orthorhombic AcGeTe4 (Pmn2_1), wavelength: 633, thickness: 10 by r2SCAN+D4 => chroma C* 5, share of sunlight that a flat surface absorbs 52 %, share of daylight that a film 10 nm thick passes 43 %, width of the hyperbolic range of photon energy 1.28 eV
hexagonal ThCeSi4 (P6/mmm) by PBE => formation energy -0.6 eV per atom
PtI3 (C2/c), temperature: 300 by Boltzmann equation in PET-OMAD, on a structure that the potential relaxed and DFT didn't => mean lattice thermal conductivity at 300 K by the Boltzmann equation in a learned potential 0.30 W/(m K), lattice thermal conductivity in its best direction at 300 K by the Boltzmann equation in a learned potential 0.47 W/(m K), lattice thermal conductivity in its worst direction at 300 K by the Boltzmann equation in a learned potential 0.19 W/(m K), ratio of the best direction's lattice thermal conductivity to the worst's at 300 K by the Boltzmann equation in a learned potential 2.49, mean lattice thermal conductivity with one isotope of each element at 300 K by the Boltzmann equation in a learned potential 0.30 W/(m K), mean width of the phonons, as a share of their frequency, at 300 K by the Boltzmann equation in a learned potential 5.1 %
trigonal MgZnO4H4 (P-3m1) by HSE06+D3 => theoretical least direct gap 5.23 eV, density 3.34 g/cm³
Cs3VO(CO3)(O2)2 (Cm) by r2SCAN => formation energy -1.8 eV per atom
RhAsS (P213) by r2SCAN+rVV10 => field gradient Vzz at As 25.18 10²¹ V/m², asymmetry η of the gradient at As 0.00, quadrupole resonance frequency of ⁷⁵As 94.66 MHz, quadrupole coupling of ⁷⁵As 189.33 MHz
tetragonal sodium tetrahydroborate (P4_2/nmc) by HSE06 => theoretical band gap 7.6 eV
orthorhombic AlInS3 (Cmc2_1) by G0W0@r2SCAN (with r2SCAN's spin-orbit coupling added) => theoretical least direct gap by G0W0 with spin-orbit coupling 3.48 eV, theoretical excess of the least direct gap over the band gap by G0W0 with spin-orbit coupling 0.11 eV
tetragonal Zn3Ni2 (P4/m) by r2SCAN => resistivity at 300 K 8 μΩ cm
hexagonal GaMg2BiTe2 (P6_3/mmc) by rev-vdW-DF2 => volume 35 Å³ per atom
wolframite-type scandium orthotantalate by r2SCAN+rVV10 => static dielectric constant 22
trigonal Ta3TiS8 (P-3m1) by r2SCAN => width of the hyperbolic range of photon energy 0.47 eV, chroma C* 22, lightness L* 69, redness a* -4, yellowness b* 21, least plasma energy over polarisations 1.05 eV
Sm2AlGe2 (Immm) by r2SCAN => formation energy -0.8 eV per atom
monoclinic Hg3SiF6 (C2/m) by an independent-particle absorption spectrum (r2SCAN, shifted to HSE06's gap) (remark: by direct transitions alone, 0.33 eV above the indirect gap) => photon energy at which absorption reaches 1 per μm 3.13 eV
YPd2Au (P4/mmm), wavelength: 633, thickness: 10 by r2SCAN => chroma C* 4, share of sunlight that a flat surface absorbs 45 %, transmittance of daylight through a film 10 nm thick 22 %, width of the hyperbolic range of photon energy 0.00 eV, contrast of the reflectance between polarisations at 633 nm 1 points
tetragonal lutetium oxide iodide (P4/nmm) by r2SCAN, of the electrons alone => birefringence 0.207, refractive index 2.126